DFT results

Calculations on Ga$_2$STe$_4$ (space group C2/m) with r2SCAN+D3(BJ) (remark: doubtful: the cell and its end members may not have kept one structure) yield an energy of mixing from Ga2Te5 and Ga2S5 in the C2/m structure of 120.5 meV/atom.